Simulation summary

1. rhombohedral Cr5Te6 [#148]: r2SCAN formation energy per atom -0.44 eV/atom